First-principles data

Formula	Space group	Method	Remark	Formation energy [eV per atom]
Co3Pd3Ni2	Pmm2, no. 25	GGA-PBEsol	-	0.06
Na2HCl	R-3m, no. 166	PET-OMat-S+D3(BJ) (machine-learned potential)	-	-1.14
BiSbS3	R3m, no. 160	MACE-MPA-0+D3(BJ) (machine-learned potential)	-	-0.41
Mg6InSn	P4/mmm, no. 123	LDA	doubtful: it includes the strain energy of another functional's geometry	-0.13
K2AuInI6	P4/mmm, no. 123	SevenNet-0 (machine-learned potential)	-	-0.86
In3BN4	P3m1, no. 156	SevenNet-0 (machine-learned potential)	-	0.18
Co3Fe	C2/m	GGA-PBE	-	0.02
In7N5As2	R3m, no. 160	GGA-PBEsol	-	0.09